Calculated properties

- bilayer of H-WSeTe (Te-W-Se from the bottom) on H-WSeTe (Se-W-Te from the bottom) midway between AbA BaB and AbA CbC stacking, sites lettered from the bottom, anions in capitals: optB86b-vdW (remark: not checked against measurements; sensitive to the choice of valence shells) energy relative to AbA BaB stacking 42.57 meV per unit cell, interlayer spacing between the facing atomic planes 3.716 Å
- bilayer of H-MoSTe (Te-Mo-S from the bottom) on H-MoSTe (S-Mo-Te from the bottom) midway between AbA BaB and AbA CbC stacking, sites lettered from the bottom, anions in capitals: LDA (remark: not checked against measurements) energy relative to AbA BaB stacking 50.54 meV per unit cell, interlayer spacing between the facing atomic planes 3.696 Å